{"compound": "YSc2B2N5", "space_group": "Immm, No. 71", "method": "SevenNet-0 (machine-learned potential)", "remark": "without LO-TO splitting", "top optical phonon [cm⁻¹]": 813}
{"compound": "Sn2CGe", "space_group": "Pm, No. 6", "method": "rev-vdW-DF2", "remark": "without LO-TO splitting", "top optical phonon [cm⁻¹]": 807}
{"compound": "NbMo", "space_group": "Cmmm, No. 65", "system": "shear strain of +0.75% between the [010] and [100] directions", "method": "DFT (LDA)", "remark": "without LO-TO splitting", "top optical phonon [cm⁻¹]": 257}
{"compound": "carbon", "system": "sheet, uniaxial strain εyy = -1%, y in-plane and ⊥ shortest lattice vector", "method": "revPBE", "remark": "doubtful: the k-mesh, or the interpolation on it, may be too coarse; without LO-TO splitting", "top optical phonon [cm⁻¹]": 1586}
{"compound": "Sc2InGaSe6", "space_group": "R3", "method": "SevenNet-0 (machine-learned potential)", "remark": "without LO-TO splitting", "top optical phonon [cm⁻¹]": 217}
{"compound": "ZrPdS4", "space_group": "P2/m, No. 10", "system": "under biaxial strain of +2.4% in the (100) plane, other dimensions fixed", "method": "rVV10", "remark": "without LO-TO splitting", "top optical phonon [cm⁻¹]": 308}
{"compound": "Zn3SeTe2", "space_group": "I-4m2, No. 119", "method": "PBEsol+D3", "remark": "without LO-TO splitting", "top optical phonon [cm⁻¹]": 213}
{"compound": "TaW2", "space_group": "Fmmm, No. 69", "system": "biaxially strained by +0.75% in the (001) plane", "method": "EAM (force field)", "remark": "without LO-TO splitting", "top optical phonon [cm⁻¹]": 200}
{"compound": "ordered Sc0.25Ga0.75N", "space_group": "Pm-3m, No. 221", "system": "under biaxial strain of +1.5% in the (110) plane, other dimensions fixed", "method": "SevenNet-l3i5 (machine-learned potential)", "remark": "without LO-TO splitting", "top optical phonon [cm⁻¹]": 528}
{"compound": "Na2PbNP", "space_group": "P4/mmm, No. 123", "method": "PET-OMat-S (machine-learned potential)", "remark": "without LO-TO splitting", "top optical phonon [cm⁻¹]": 431}
{"compound": "InLiO", "space_group": "P4/mmm, No. 123", "method": "DFT-PBEsol", "remark": "without LO-TO splitting", "top optical phonon [cm⁻¹]": 369}
{"compound": "CdZn3SO3", "space_group": "Pm", "method": "PET-OMat-S (machine-learned potential)", "remark": "without LO-TO splitting", "top optical phonon [cm⁻¹]": 507}
{"compound": "PtSe2", "system": "sheet", "method": "DFT-r2SCAN", "remark": "without LO-TO splitting", "top optical phonon [cm⁻¹]": 232}
{"compound": "Cu2InAlO4", "space_group": "P-3m1, No. 164", "system": "uniaxial strain ε = +2.4% along [1-100]", "method": "DFT-PBE", "remark": "without LO-TO splitting", "top optical phonon [cm⁻¹]": 715}
{"compound": "SnPbSi14", "space_group": "P-42m, No. 111", "method": "PET-OMat-S (machine-learned potential)", "remark": "without LO-TO splitting", "top optical phonon [cm⁻¹]": 470}
{"compound": "HgZnSeTe", "space_group": "R3m", "method": "DFT-PBE", "remark": "without LO-TO splitting", "top optical phonon [cm⁻¹]": 193}